{"formula": "GaS (gallium(II) sulfide)", "sg": "C2/m, monoclinic", "experimental value": "GaS (hexagonal, P63/mmc): density 3.8 g/cm³ (298 K)", "xc": "r2SCAN+rVV10", "ρ [g/cc]": 3.95, "formation energy with respect to competing phases [meV atom⁻¹]": 73, "energy of cohesion [eV atom⁻¹]": 3.76}
{"formula": "LaYBi2", "sg": "R-3m, rhombohedral", "xc": "r2SCAN+rVV10", "ρ [g/cc]": 7.96, "formation energy with respect to competing phases [meV atom⁻¹]": 4, "energy of cohesion [eV atom⁻¹]": 4.64, "DOS at E_F [per eV per atom]": 0.11}
{"formula": "MgNb2O4", "sg": "Imm2", "xc": "r²SCAN", "ρ [g/cc]": 5.85, "formation energy with respect to competing phases [meV atom⁻¹]": 10, "energy of cohesion [eV atom⁻¹]": 6.45}
{"formula": "Nb2PTe2", "sg": "P-3m1, trigonal", "xc": "r2SCAN+rVV10", "ρ [g/cc]": 6.88, "formation energy with respect to competing phases [meV atom⁻¹]": 36, "energy of cohesion [eV atom⁻¹]": 5.16, "DOS at E_F [per eV per atom]": 0.41}
{"formula": "Bi2InGaO6", "sg": "R3, rhombohedral", "xc": "r²SCAN", "ρ [g/cc]": 8.72, "formation energy with respect to competing phases [meV atom⁻¹]": 55, "energy of cohesion [eV atom⁻¹]": 4.26}
{"formula": "LiSb2", "sg": "P4/mmm, tetragonal", "xc": "r²SCAN", "ρ [g/cc]": 5.74, "formation energy with respect to competing phases [meV atom⁻¹]": 114, "energy of cohesion [eV atom⁻¹]": 2.44, "DOS at E_F [per eV per atom]": 0.38}
{"formula": "Y2B3C2", "sg": "Cmmm, orthorhombic", "xc": "r²SCAN", "ρ [g/cc]": 4.59, "formation energy with respect to competing phases [meV atom⁻¹]": 2, "DOS at E_F [per eV per atom]": 0.29}
{"formula": "GaGe3Te", "sg": "R-3m, rhombohedral", "xc": "r2SCAN+D4", "ρ [g/cc]": 5.37, "formation energy with respect to competing phases [meV atom⁻¹]": 7}
{"formula": "Ti6Ru7Sb3", "sg": "P3m1, trigonal", "xc": "r²SCAN", "ρ [g/cc]": 8.62, "formation energy with respect to competing phases [meV atom⁻¹]": 16, "energy of cohesion [eV atom⁻¹]": 5.69, "DOS at E_F [per eV per atom]": 0.62}
{"formula": "Ta2Te3", "sg": "C2/m, monoclinic", "xc": "rev-vdW-DF2", "ρ [g/cc]": 9.43, "formation energy with respect to competing phases [meV atom⁻¹]": -12, "DOS at E_F [per eV per atom]": 0.46}
{"formula": "ThGeTe", "sg": "I4/mmm, tetragonal", "experimental value": "ThGeTe (tetragonal): density 8.97 g/cm³ (powder, X-ray density)", "xc": "r2SCAN+rVV10", "ρ [g/cc]": 8.83, "formation energy with respect to competing phases [meV atom⁻¹]": -91, "energy of cohesion [eV atom⁻¹]": 5.46, "DOS at E_F [per eV per atom]": 0.20}
{"formula": "Nb11Pt5", "sg": "I-42m", "xc": "r²SCAN", "ρ [g/cc]": 12.14, "formation energy with respect to competing phases [meV atom⁻¹]": 26, "energy of cohesion [eV atom⁻¹]": 6.69, "DOS at E_F [per eV per atom]": 1.06}
{"formula": "BaTiOF4", "sg": "Pbcm, orthorhombic", "xc": "r²SCAN", "ρ [g/cc]": 4.70, "energy of cohesion [eV atom⁻¹]": 5.78}
{"formula": "MoTc2PH2", "sg": "P-6m2, hexagonal", "xc": "r²SCAN", "ρ [g/cc]": 8.94, "formation energy with respect to competing phases [meV atom⁻¹]": 22, "energy of cohesion [eV atom⁻¹]": 4.63, "DOS at E_F [per eV per atom]": 0.39}
{"formula": "RbGaH4", "sg": "F-43m, cubic", "xc": "GGA-PBEsol", "ρ [g/cc]": 2.59}
{"formula": "La4URu2", "sg": "C2/c, monoclinic", "xc": "r²SCAN", "ρ [g/cc]": 8.19, "energy of cohesion [eV atom⁻¹]": 5.12, "DOS at E_F [per eV per atom]": 0.825}